Calculations on Al1 Cd1 N3 Si1 [P2_1] with HSEsol yield a computed lowest direct bandgap of 4.246 eV.
Calculations on GeAs2Te4 [R-3m] (+1.2% biaxial strain in the (0001) plane) with evGW0@r2SCAN (remark: doubtful) yield a computed lowest direct bandgap of 0.459 eV.
Calculations on In1 Nb1 O4 [F-43m] (constrained to the YNbO4 lattice) with hybrid DFT (HSE06) yield a computed lowest direct bandgap of 5.558 eV.
In experiments on CdSe (α, P63mc), the band gap is 1.74 eV (298 K). Calculations on CdSe [R3m] with MN12-SX yield a computed lowest direct bandgap of 1.449 eV.